Calculated properties

With transition-state theory on r2SCAN+rVV10, we obtain for the reaction Mo(cht)(CO)3 → C10H7MoO3* + H* (by C-H scission; Mo(cht)(CO)3 = tricarbonyl(cycloheptatriene)molybdenum) on bare Co(0001) (0.84 nm² cell, gas at 10 Pa) (remark: this method missed its lab check on sticking probabilities; a higher saddle may lie on the way; a lower path may exist; crowded by its periodic images; other bonds change too; with estimated vibrations) a Arrhenius activation energy of the reaction from the adsorbed state (250 °C) of 1.00 eV, a log10 of the prefactor of the reaction from the adsorbed state in s⁻¹ (250 °C) of 13.1, a log10 of the rate constant of the reaction from the adsorbed state in s⁻¹ (250 °C) of 3.4, a log10 of the reverse rate constant in s⁻¹ (250 °C) of 6.4 and a log10 of the reaction probability per collision (250 °C) of 0.0.

With transition-state theory on r2SCAN+rVV10, we obtain for the reaction Ru(tmm)(CO)3 → Ru(tmm)(CO)2* + CO* (Ru(tmm)(CO)3 = tricarbonyl(trimethylenemethane)ruthenium) at a full inhibitor layer of phenol (bound by phenol → C6H5O* + ½ H2; 5.6 per nm²) on clean (100)-oriented TiN surface (1.78 nm² cell, gas at 10 Pa) (remark: not checked against measurements; a surface atom is drawn up, over an unknown barrier; from a constrained structure, not a true saddle; with estimated vibrations) a Arrhenius activation energy of the reaction from the adsorbed state (250 °C) of 5.98 eV, a log10 of the prefactor of the reaction from the adsorbed state in s⁻¹ (250 °C) of 11.3, a log10 of the rate constant of the reaction from the adsorbed state in s⁻¹ (250 °C) of -46.3 and a log10 of the reaction probability per collision (250 °C) of -61.0.

Calculations on the reaction butanal → C4H7O* + H* (by C-H scission, on the surface's metal atoms) on bare cubic TaN(100), distorted (1.54 nm² cell, gas at 10 Pa) with transition-state theory on r2SCAN+rVV10 (remark: this method missed its lab check on sticking probabilities; a bond of the adsorbed molecule is much longer than in the gas; a lower path may exist; a structure isn't fully relaxed; its electronic state is in doubt; the ideal slab's distortion is peculiar to this cell; with estimated vibrations) yield a Arrhenius activation energy of the reaction from the adsorbed state (250 °C) of 1.27 eV, a log10 of the prefactor of the reaction from the adsorbed state in s⁻¹ (250 °C) of 14.4 and a log10 of the rate constant of the reaction from the adsorbed state in s⁻¹ (250 °C) of 2.2.

Calculations on the reaction Ru(chd)(CO)2* + H2 → RuH(chd)(CO)2* + H* (with that H on an atom that held the fragment) on amorphous MoO3 with 4.1 OH per nm² (a model of molybdenum's native oxide), carrying the product of Ru(chd)(CO)3 → Ru(chd)(CO)2* + CO (1.46 nm² cell, gas at 10 Pa) with transition-state theory on r2SCAN+rVV10 (remark: not checked against measurements; a spin crossing wasn't calculated; one patch of a glass that a learned potential made; the precursor's own reaction is doubtful) yield a Arrhenius activation energy of the reaction from the adsorbed state (250 °C) of 0.49 eV, a log10 of the prefactor of the reaction from the adsorbed state in s⁻¹ (250 °C) of 11.8, a log10 of the rate constant of the reaction from the adsorbed state in s⁻¹ (250 °C) of 7.1, a log10 of the reverse rate constant in s⁻¹ (250 °C) of 1.6 and a log10 of the forward rate per site in s⁻¹, ignoring the reverse reaction (250 °C) of -1.8.

Calculations on the reaction CCTBA → Co2(CO)5(C6H10)* + CO (CCTBA = dicobalt hexacarbonyl tert-butylacetylene) on methylated amorphous SiO₂ with 2.8 Si-CH₃/nm² and 1.4 OH/nm² (model of SiOCH) (1.45 nm² cell, gas at 10 Pa) with transition-state theory on optB88-vdW//r2SCAN+rVV10 (remark: r2SCAN+rVV10 missed its lab check on sticking probabilities; from a constrained structure, not a true saddle; one patch of a glass that a learned potential made; the slab may have a lower form; with estimated vibrations) yield a Arrhenius activation energy of the reaction from the adsorbed state (250 °C) of 1.49 eV, a log10 of the rate constant of the reaction from the adsorbed state in s⁻¹ (250 °C) of -2.9 and a log10 of the reaction probability per collision (250 °C) of -13.1.

Calculations on the reaction Hf(OtBu)4 → C16H35HfO4* + H* (by C-H scission, on the surface's metal atoms; Hf(OtBu)4 = tetrakis(tert-butoxo)hafnium) on Ru(0001), with a quarter layer of O in hcp hollows (2×2) (1.76 nm² cell, gas at 10 Pa) with transition-state theory on r2SCAN+rVV10 (remark: this method missed its lab check on sticking probabilities; includes a rearrangement of the surface; with estimated vibrations) yield a Arrhenius activation energy of the reaction from the adsorbed state (250 °C) of 0.46 eV, a log10 of the prefactor of the reaction from the adsorbed state in s⁻¹ (250 °C) of 12.7 and a log10 of the rate constant of the reaction from the adsorbed state in s⁻¹ (250 °C) of 8.3.

Calculations on the reaction C6H6N* + H2 → aniline + H* at a full inhibitor layer of aniline (bound by aniline → C6H6N* + H*; 4.5 per nm²) on clean C54-TiSi₂(001) surface (1.57 nm² cell, gas at 10 Pa) with transition-state theory on optB88-vdW//r2SCAN+rVV10 (remark: r2SCAN+rVV10 missed its lab check on layers' densities and losses; the slab has a lower form) yield a Arrhenius activation energy of the reaction from the adsorbed state (250 °C) of 1.00 eV, a log10 of the rate constant of the reaction from the adsorbed state in s⁻¹ (250 °C) of 2.8 and a log10 of the reaction probability per collision (250 °C) of -14.5.

Calculations on the reaction C6H11O* + H2O → C6H12O + OH* at a full inhibitor layer of 3-hexyne (bound by hexyne + H* → C6H11*; 2.7 per nm²) on amorphous WO3 with 4.1 OH per nm² (a model of tungsten's native oxide) (1.46 nm² cell, gas at 10 Pa) with transition-state theory on optB88-vdW//r2SCAN+rVV10 (remark: r2SCAN+rVV10 missed its lab check on layers' densities and losses; one patch of a glass that a learned potential made) yield a Arrhenius activation energy of the reaction from the adsorbed state (250 °C) of 1.47 eV, a log10 of the rate constant of the reaction from the adsorbed state in s⁻¹ (250 °C) of -3.1, a log10 of the reverse rate constant in s⁻¹ (250 °C) of 2.4 and a log10 of the reaction probability per collision (250 °C) of -15.1.

Calculations on the reaction Ru(acac)2* + H2 → RuH(acac)* + Hacac on amorphous TiO2 with 4.1 OH per nm², carrying the product of O-H* + Ru(acac)3 → O-Ru(acac)2* + Hacac (1.46 nm² cell, gas at 10 Pa) with transition-state theory on HSE06-D3(BJ)//r2SCAN+rVV10 (remark: not checked against measurements; one patch of a glass that a learned potential made; the precursor's own reaction is doubtful; the saddle covers only part of the step) yield a Arrhenius activation energy of the reaction from the adsorbed state (250 °C) of 1.45 eV, a log10 of the rate constant of the reaction from the adsorbed state in s⁻¹ (250 °C) of -1.6, a log10 of the reverse rate constant in s⁻¹ (250 °C) of 7.8 and a log10 of the reaction probability per collision (250 °C) of -15.1.

With transition-state theory on optB88-vdW//r2SCAN+rVV10, we obtain for the reaction ZrCp(NMe2)3 → C11H22N3Zr* + H* (by C-H scission; ZrCp(NMe2)3 = (cyclopentadienyl)tris(dimethylamido)zirconium) at a full inhibitor layer of butanethiol (bound by BuSH → C4H9S* + ½ H2; 6.1 per nm²), less one molecule per cell, on clean (110) surface of tungsten (1.48 nm² cell, gas at 10 Pa) (remark: not checked against measurements; from a constrained structure, not a true saddle; the reference layer relaxed to a lower form; with estimated vibrations) a Arrhenius activation energy of the reaction from the adsorbed state (250 °C) of 5.01 eV, a log10 of the rate constant of the reaction from the adsorbed state in s⁻¹ (250 °C) of -40.3 and a log10 of the reaction probability per collision (250 °C) of -52.3.

Calculations on the reaction [C4H9S]* + Si(NCO)4 → NCO* + [C4H9S]Si(NCO)3 at a full inhibitor layer of butanethiol (bound by BuSH → C4H9S* + ½ H2; 6.1 per nm²), less one molecule per cell, on clean (111) surface of copper (1.48 nm² cell, gas at 10 Pa) with transition-state theory on rev-vdW-DF2//r2SCAN+rVV10 (remark: not checked against measurements; with estimated vibrations) yield a Arrhenius activation energy of the reaction from the adsorbed state (250 °C) of 2.19 eV, a log10 of the rate constant of the reaction from the adsorbed state in s⁻¹ (250 °C) of -9.3, a log10 of the reverse rate constant in s⁻¹ (250 °C) of -0.6 and a log10 of the reaction probability per collision (250 °C) of -22.3.

With transition-state theory on optB88-vdW//r2SCAN+rVV10, we obtain for the reaction RuO(μ-O)2* + H2 → RuH(OH)(μ-O)2* on Si(100)-(2×1), with one H on each dimer atom, carrying the product of RuO4 → RuO3* + O* (with further changes of bonds, opening one of the surface's Si-Si bonds, with one of its O inserted into a bond of the surface) (1.18 nm² cell, gas at 10 Pa) (remark: not checked against measurements; its electronic state is in doubt; the precursor's own reaction is doubtful; the reference surface relaxed to a lower form; the surface rearranged as it relaxed) a Arrhenius activation energy of the reaction from the adsorbed state (250 °C) of 0.20 eV and a log10 of the forward rate per site in s⁻¹, ignoring the reverse reaction (250 °C) of 2.2.

With transition-state theory on optB88-vdW//r2SCAN+rVV10, we obtain for the reaction Mo(PhEt)2 → Mo(PhEt)* + PhEt (Mo(PhEt)2 = bis(ethylbenzene)molybdenum) on Co native oxide surface model: wurtzite CoO(0001), 5.7 OH/nm², all bridging (1.40 nm² cell, gas at 10 Pa) (remark: r2SCAN+rVV10 missed its lab check on sticking probabilities; a lower path may exist; this method nearly closes the oxide's gap) a Arrhenius activation energy of the reaction from the adsorbed state (250 °C) of 0.73 eV, a log10 of the rate constant of the reaction from the adsorbed state in s⁻¹ (250 °C) of 6.2, a log10 of the reverse rate constant in s⁻¹ (250 °C) of -2.8 and a log10 of the reaction probability per collision (250 °C) of -1.4.

With transition-state theory on r2SCAN+rVV10, we obtain for the reaction O-H* + RuO4 → O-RuO3(OH)* on GaN(0001) surface terminated by OH on three quarters of the top Ga and by H₂O on the remaining quarter (1.05 nm² cell, gas at 10 Pa) (remark: this method missed its lab check on sticking probabilities; a higher saddle may lie on the way; a lower path may exist; other bonds change too; the polar slab has an unscreened field; the slab has a lower form) a Arrhenius activation energy of the reaction from the adsorbed state (250 °C) of 0.90 eV, a log10 of the prefactor of the reaction from the adsorbed state in s⁻¹ (250 °C) of 10.8, a log10 of the rate constant of the reaction from the adsorbed state in s⁻¹ (250 °C) of 2.0, a log10 of the reverse rate constant in s⁻¹ (250 °C) of 10.6 and a log10 of the forward rate per site in s⁻¹, ignoring the reverse reaction (250 °C) of -5.7.

With transition-state theory on rev-vdW-DF2//r2SCAN+rVV10, we obtain for the reaction [C4H9S]* + Si(OH)(OtBu)3 → OH* + [C4H9S]Si(OtBu)3 (Si(OH)(OtBu)3 = tris(tert-butoxy)(hydroxy)silane) at a full inhibitor layer of butanethiol (bound by BuSH → C4H9S* + ½ H2; 5.9 per nm²) on clean (110) surface of molybdenum (1.54 nm² cell, gas at 10 Pa) (remark: not checked against measurements; a surface atom is drawn up, over an unknown barrier; an inhibitor lifts off the surface, over an unknown barrier; from a constrained structure, not a true saddle; with estimated vibrations) a Arrhenius activation energy of the reaction from the adsorbed state (250 °C) of 8.88 eV, a log10 of the rate constant of the reaction from the adsorbed state in s⁻¹ (250 °C) of -73.4 and a log10 of the reaction probability per collision (250 °C) of -88.7.

With transition-state theory on rev-vdW-DF2//r2SCAN+rVV10, we obtain for the reaction C4H11O3Si* + H2O → Si(nBu)(OH)3 + OH* at a full inhibitor layer of butyltrihydroxysilane (bound by Si(nBu)(OH)3 + NH2* → SiC4H11O3* + NH3; 3.4 per nm²) on NH₂/NH-terminated amorphous Si₃N₄ (4.3 NH₂/nm², 4.3 NH/nm²) (1.16 nm² cell, gas at 10 Pa) (remark: r2SCAN+rVV10 missed its lab check on layers' densities and losses; its edge-sharing tetrahedra may be unusually reactive; one patch of a glass that a learned potential made; the slab has a lower form) a Arrhenius activation energy of the reaction from the adsorbed state (250 °C) of 1.69 eV, a log10 of the rate constant of the reaction from the adsorbed state in s⁻¹ (250 °C) of -4.5, a log10 of the reverse rate constant in s⁻¹ (250 °C) of 1.4, a Arrhenius activation energy of desorption of the gaseous product (250 °C) of 0.98 eV, a log10 of the rate constant of desorption of the gaseous product in s⁻¹ (250 °C) of 10.6 and a log10 of the reaction probability per collision (250 °C) of -17.2.